DFT results

- amorphous SiO2 with 4.1 OH per nm², band of the symmetric C-H stretch of CH3 bonded to Si (2 modes per cell) at the reacting site after the step O-H* + SiMe3(OMe) → O-SiMe2(OMe)* + CH4, 1.5 nm² cell: rev-vdW-DF2 (remark: not checked against measurements; one small patch, and a learned potential made the glass; the product may have lower forms) infrared intensity (per cell, field normal to the surface) 0.8 km/mol